First-principles data

compound; space group; method; elastic Debye temperature [K]
WPt3Ni; C2/c; DFT (PBEsol); 345.5
Fe5Co2Ni5; C2/m; MACE-MPA-0 (machine-learned potential); 450.0